Simulation summary

Formula; System; Functional; Remark; Result
tetragonal SrTiN₂(001) covered by monoclinic Y₂MoO₆(100); -; r2SCAN+rVV10; -; "ideal work of separation 1.10 J/m^2; d_min (film–substrate) 2.54 angstrom; interface dipole potential 1.40 eV"
α-NdB₃O₆(101̄) covered by CaF2-type NiSi₂(110); -; r2SCAN+rVV10; -; "d_min (film–substrate) 2.74 angstrom; interface dipole potential 0.31 eV"
PtGe2 on Cd2SeTe(110); -; r2SCAN with HSE06 band edges; "this method failed a lab check: a barrier's change between two contacts on one III–V crystal; this method failed a lab check: a barrier's change between two nitrides or other such compounds on Si or Ge"; "barrier height ΦBn 0.01 eV; barrier height ΦBp 1.08 eV"
interstitial O at the TiSi(010)/Si(110) interface; at a coverage of 1.59 × 10¹⁴ atoms cm⁻²; HSE06 hybrid DFT; "a nearly equal site gives another shift; the contact is strongly strained; an idealized interface; the same calculation in r2SCAN failed its lab check"; "E_seg (from bulk Si) -0.45 eV; segregation energy E_seg from the TiSi interior -1.93 eV; partitioning energy (bulk TiSi minus bulk Si) 1.47 eV"
R-3c CaCO3(0001) on P6322 BaAl2O4(0001); -; r2SCAN+rVV10 with HSE06 band edges; -; "valence band offset Ev(CaCO₃) − Ev(BaAl₂O₄) -0.12 eV; conduction band offset Ec(CaCO₃) − Ec(BaAl₂O₄) 1.38 eV"
D019 Ti₃Al(202̄1) covered by orthorhombic ScGe(111); -; r2SCAN+rVV10; -; "ideal work of separation 3.15 J/m^2; d_min (film–substrate) 2.72 angstrom; work function difference (ScGe minus Ti₃Al) -0.09 eV"
amorphous Nb0.8Hf0.2O2.4 on 4H-SiC; -; r2SCAN with hybrid band edges; "a learned potential made the glass; this method failed a lab check: barrier for electrons"; conduction band offset Ec(Nb₀.₈Hf₀.₂O₂.₄) − Ec(4H-SiC) -0.248 eV
Pm-3m TbMg(111) on Pnma SnSe(100); -; r2SCAN+rVV10; -; "d_min (film–substrate) 2.76 angstrom; interface dipole potential -1.06 eV"